* amorphous InGaZnO$_4$ cooled from the melt at 3 K/ps, O atom (bonded to 1 Ga and 3 Zn at 1.88 to 2.13 Å), no defects, quench #1: DFT (r2SCAN) (remark: such values missed their lab check; a learned potential made the glass) C_Q (e²qQ/h) of ¹⁷O 2.30 MHz, EFG tensor asymmetry 0.41